DFT results

We ran DFT-LDA on perovskite SrTiO3 with 1 Hf for Ti in 4 formula units ((110) film at +2% biaxial strain, space group P1, pseudocubic axes a ≤ b) (remark: not checked against measurements; for one orientation of the dopants; the cell is polar, so this may be a frozen ferroelectric's response; omits the quantum motion that keeps real SrTiO3 non-polar; includes local shifts around the defects) and found that its ionic polarization from formal charges is 13.7 μC/cm².

We ran DFT (PBEsol) on a rutile cell of 8 TiO2 formula units in which 1 Al and 1 Ta occupy Ti sites (lowest-energy configuration found, (001) film under +2% biaxial strain, space group Cm, ideal rutile axes with a ≤ b) (remark: not checked against measurements; the cell is polar, so this may be a frozen ferroelectric's response; undoped rutile TiO2 comes out much too soft; includes local shifts around the defects) and found that its ionic polarization from formal charges is 6.4 μC/cm².

When TiO2 in the rutile structure with Zn on 1 of the Ti sites and 1 O site left vacant in 16 formula units (lowest-energy arrangement identified, zero stress, space group Cm (No. 8), axes of the ideal rutile cell with a ≤ b) is calculated with r2SCAN+rVV10 (remark: not checked against measurements; the cell is polar, so this may be a frozen ferroelectric's response; undoped rutile TiO2 comes out much too soft; includes local shifts around the defects), the ionic polarization from formal charges is 9.1 μC/cm².

When Si-doped rutile TiO2 (1 Si replacing Ti in 8 formula units) (pseudomorphic (101) film on SnO2, P1 symmetry, referred to the ideal rutile axes) is calculated with r2SCAN+rVV10 (remark: not checked against measurements; the cell is polar, so this may be a frozen ferroelectric's response; undoped rutile TiO2 comes out much too soft; includes local shifts around the defects), the ionic polarization from formal charges is 4.9 μC/cm².

When anatase TiO2 with 4 Ta for Ti and 1 Ti vacancy in 16 formula units (lowest arrangement found, stress-free, space group P-4m2, the ideal anatase cell's axes a ≤ b) is calculated with r2SCAN+rVV10 (remark: not checked against measurements; functionals disagree on whether it's polar; includes local shifts around the defects), the ionic polarization from formal charges is 0.0 μC/cm².

When anatase TiO2 with 1 Y for Ti and 1 Sb for Ti in 8 formula units (lowest arrangement found, stress-free, space group P1, the ideal anatase cell's axes a ≤ b) is calculated with DFT (PBEsol) (remark: not checked against measurements; functionals disagree on whether it's polar; the cell is polar, so this may be a frozen ferroelectric's response; includes local shifts around the defects), the ionic polarization from formal charges is 6.5 μC/cm².

We ran r2SCAN+rVV10 on Sr-site-substituted SrTiO3 in the perovskite structure (1 Ba per 4 f.u.) ((001) epilayer with -1% biaxial strain, sp. gr. P4mm, pseudocubic a ≤ b) (remark: not checked against measurements; for one orientation of the dopants; the cell is polar, so this may be a frozen ferroelectric's response; omits the quantum motion that keeps real SrTiO3 non-polar; includes local shifts around the defects) and found that its ionic polarization from formal charges is 16.4 μC/cm².

When rutile TiO2 with 1 Al for Ti and 1 F for O in 8 formula units (lowest arrangement found, (110) film at 0% biaxial strain, space group Cm, the ideal rutile cell's axes a ≤ b) is calculated with r2SCAN+rVV10 (remark: not checked against measurements; the cell is polar, so this may be a frozen ferroelectric's response; undoped rutile TiO2 comes out much too soft; includes local shifts around the defects), the ionic polarization from formal charges is 9.2 μC/cm².

When perovskite BaTiO3 ((001) film clamped to the lattice of SrVO3, space group P4mm, pseudocubic axes a ≤ b) is calculated with DFT (PBEsol) (remark: not checked against measurements; the cell is polar, so this may be a frozen ferroelectric's response), the ionic polarization from formal charges is 45.3 μC/cm².

We ran r2SCAN+rVV10 on rutile TiO2 with 1 Sn for Ti in 8 formula units ((001) film at +2% biaxial strain, space group P1, the ideal rutile cell's axes a ≤ b) (remark: not checked against measurements; functionals disagree on whether it's polar; the cell is polar, so this may be a frozen ferroelectric's response; undoped rutile TiO2 comes out much too soft; includes local shifts around the defects) and found that its ionic polarization from formal charges is 3.4 μC/cm².

When Te-doped rutile TiO2 (4 Te replacing Ti in 8 formula units) (single SQS, zero stress, space group P1, ideal rutile axes with a ≤ b) is calculated with r2SCAN+rVV10 (remark: not checked against measurements; functionals give different forms of the rutile cell; the cell is polar, so this may be a frozen ferroelectric's response; undoped rutile TiO2 comes out much too soft; includes local shifts around the defects), the ionic polarization from formal charges is 30.1 μC/cm².

When BaTiO3 (perovskite) (equilibrium R3m lattice, pseudocubic axes a, b, c from shortest to longest) is calculated with r2SCAN+rVV10 (remark: not checked against measurements; the cell is polar, so this may be a frozen ferroelectric's response), the ionic polarization from formal charges is 23.4 μC/cm².

We ran DFT (PBEsol) on C-doped rutile TiO2 (1 C replacing Ti in 8 formula units) (stress-free, space group Cm, the ideal rutile cell's axes a ≤ b) (remark: not checked against measurements; the cell is polar, so this may be a frozen ferroelectric's response; undoped rutile TiO2 comes out much too soft; includes local shifts around the defects) and found that its ionic polarization from formal charges is 31.5 μC/cm².

We ran r2SCAN+rVV10 on rutile TiO2 ((110) film clamped to the lattice of SnO2, space group Ima2, the ideal rutile cell's axes a ≤ b) (remark: not checked against measurements; the cell is polar, so this may be a frozen ferroelectric's response; undoped rutile TiO2 comes out much too soft) and found that its ionic polarization from formal charges is 51.5 μC/cm².

When a rutile-based superlattice of TiO2 and ZrO2 layered parallel to the (100) plane (alternating 3 and 1 cation layers, zero stress, space group P2, axes of the ideal rutile cell) is calculated with DFT-LDA (remark: not checked against measurements; the cell is polar, so this may be a frozen ferroelectric's response; undoped rutile TiO2 comes out much too soft), the ionic polarization from formal charges is 15.4 μC/cm².

We ran DFT-LDA on a rutile-based superlattice of TiO2 and ZrO2 layered parallel to the (110) plane (alternating 1 and 3 cation layers, stress-free, space group Pm, axes of the ideal rutile cell with a ≤ b) (remark: not checked against measurements; the cell is polar, so this may be a frozen ferroelectric's response; undoped rutile TiO2 comes out much too soft) and found that its ionic polarization from formal charges is 9.0 μC/cm².